According to HSE06 on r2SCAN geometries, an In atom (bonded to 5 O at 2.05 to 2.60 Å) in amorphous InGaZnO4 of low density (4.75 g/cm³) (defect-free, quenched sample 7) (remark: such values missed their lab check, which had only other elements; a learned potential made the glass) has a ¹¹⁵In nuclear quadrupole coupling constant (C_Q) of -149 MHz.